DFT results

Crystal & Space group & System & Theory & Remark & Average electron effective mass [mₑ] & expt. \\
\hline
GaInO3 & #148 & -2.4% uniaxial strain along [1-100], other dimensions held & PBEsol & - & 0.18 & - \\
Li2TiWF12 & R-3m & +3% biaxial strain in the (0001) plane, other dimensions held & LDA & doubtful & 8.36 & - \\
hexagonal diamond Si & - & +0.8% uniaxial strain along [0001] & LDA & - & 0.27 & unstrained Si (phase not stated): electron mass = 0.19 m_e (lowest value of the anisotropic mass) \\
AsO6Pb2Ta & #38 & on the lattice of Pb2SbTaO6 & LDA & - & 0.59 & - \\
BiKO6Ti2 & #25 & - & PBEsol & - & 1.21 & - \\
CuInW2O8 & P2 & +2% uniaxial strain along [001] & PBE & doubtful & 1.95 & - \\
Al5As6Ga & #25 & -1% uniaxial strain along [010] & PBEsol & doubtful & 0.32 & - \\
InN2Sc & #166 & - & WC & - & 0.70 & - \\
MoO9W2 & #65 & +3% uniaxial strain along [001], other dimensions held & PBE & doubtful: the gap is so narrow that the bands may be inverted & 0.23 & - \\
ScCu2InO4 & C2/m & -3% biaxial strain in the (001) plane, other dimensions held & GLLB-SC & - & 0.52 & - \\
GaLiSSe & #24 & - & PBE & - & 0.29 & - \\
O2SnZn & #99 & at 6 GPa & vdW-DF-cx & doubtful & 0.43 & - \\
cubic F6K2Si & - & -0.8% uniaxial strain along [001] & PBE+D3 & - & 0.57 & - \\
GaInS2 & - & freestanding sheet, -0.5% biaxial strain in its plane & PBEsol & - & 0.22 & - \\
F6MgSi & #123 & - & PBEsol & - & 0.75 & - \\
In2O8PV & #38 & - & PBEsol & - & 0.52 & - \\
AlB3N4 & #38 & at 1 GPa & GFN1-xTB (tight binding) & doubtful: it relaxed to a cell whose proportions differ from the given one's by over 8% & 1.24 & - \\
Ca3O9SnTi2 & #123 & - & optB88-vdW & - & 0.62 & - \\
AlCu2InO4 & #164 & +1.6% biaxial strain in the (0001) plane & PBEsol & - & 0.54 & - \\
HLiO & #129 & +1% biaxial strain in the (001) plane & r²SCAN+D3(BJ) & - & 0.68 & - \\
SeTe2Zn3 & #21 & - & AM05 & - & 0.09 & - \\
Sc2InAl2N5 & R-3m & - & PBE & - & 0.41 & - \\
As4BrClI2Se4 & - & freestanding sheet & PBE & doubtful: the k-points may have missed a band edge, or a crossing of bands & 0.44 & - \\
Ge3S4Sn & #6 & - & GLLB-SC & doubtful & 0.27 & - \\